DFT results

rev-vdW-DF2 predicts that the band of the O-H stretch of OH bonded to Hf and La (one mode per cell) at the reacting site after the step O-H* + O-HfCl3* → (O)2HfCl2* + HCl (earlier: HfCl4 binds at O-H and loses Cl as HCl) on hydroxyl-covered (0001) facet of hexagonal-phase La₂O₃ (10.0 OH/nm²) (cell area 1.2 nm²) (remark: such values missed their lab check in r2SCAN+rVV10; one of several forms of this termination; the product may have lower forms) has a harmonic wavenumber of 3677 cm-1.
RPBE//rev-vdW-DF2 predicts that atomic N adsorbed on Ir(111) precovered with 1.9 (MeCp) per nm² (1.61 nm² cell) (remark: the same calculation in rev-vdW-DF2 missed its lab check on clean surfaces) has a formation energy (against NH3(g) and H2(g)) of 1.02 eV.
harmonic transition-state theory on r²SCAN+rVV10//rev-vdW-DF2 gives the elementary step HCHO* → CH₂* + O* on PF₃-covered Mo(110) with 3.6 preadsorbed PF₃ per nm² (surface cell area 1.12 nm²) (remark: the same calculation in rev-vdW-DF2 missed its lab check on clean surfaces' barriers) a log10 of the forward rate constant in s⁻¹ (200 °C) of 7.9, a log10 of the forward rate constant in s⁻¹ (300 °C) of 8.9, a log10 of the forward rate constant in s⁻¹ (400 °C) of 9.6 and a log10 of the backward rate constant in s⁻¹ (300 °C, per site at unit coverages) of -6.0.
RPBE//rev-vdW-DF2 predicts that H₂O₂* dissociation to 2 OH* on Rh(111) pre-covered with 6.0 Cl atoms/nm² (surface cell area 1.01 nm²) (remark: not checked against measurements; an adsorbed state may be short-lived) has a reaction energy (each species adsorbed separately) of -1.92 eV.
HSE06 predicts that Zr on Al's site next to a vacancy of Al in wurtzite AlN [P63mc] (charge 0, spin 1, about Cs symmetry, nucleus: Al with 4 N at 1.87 to 1.89 Å, 1.89 Å from the atom with the most spin, mean of 2 alike) has a quadrupole coupling eQVzz/h of ²⁷Al of 4.09 MHz, a field-gradient asymmetry η of 0.55, a net spin on the atom (in its Voronoi cell) of 0.003 electrons, a net s spin on the atom (in its PAW sphere) of -0.003 electrons, a net p spin on the atom (in its PAW sphere) of -0.005 electrons and a net d spin on the atom (in its PAW sphere) of 0.005 electrons.
r²SCAN gives zinc blende ZnO with Si on 2.08% of the cation sites and compensating vacancies on 2.08% of the cation sites (stress-free, one quasi-random Zn46SiO48 cell) (remark: not checked against measurements) a lattice constant a of 4.547 Å.
r²SCAN molecular dynamics gives the recoil ejection of N from the surface of initially bare Ru(0001), then modified (added N: 1.3 per nm²) (kick along the outward normal to the N atom, which has 3 N-Ru bonds to the surface and is outermost, 0.76 nm² cell at 0 K, one trajectory after a recoil of 6.583 eV) a gain in potential energy (at 5.9 fs) of 1.72 eV, a gain in potential energy (at 13.69 fs) of 4.46 eV, a gain in potential energy (at 26.27 fs) of 5.61 eV, a gain in potential energy (at 42.99 fs) of 5.95 eV and a gain in potential energy (at 65.45 fs) of 6.06 eV.
ωB97X-V gives the reactant complex of the gas-phase oxidative addition Ru(C6H6) + SiHCl3 → RuH(SiCl3)(C6H6) (triplet) a Si-H distance (bond that the reaction breaks) of 1.47 Å, a Si-H Mayer bond order (bond that the reaction breaks) of 0.94, a Ru-Si distance (bond that the reaction forms) of 5.38 Å, a Ru-Si Mayer bond order (bond that the reaction forms) of 0.00, a Ru-H distance (bond that the reaction forms) of 4.33 Å and a Ru-H Mayer bond order (bond that the reaction forms) of 0.00.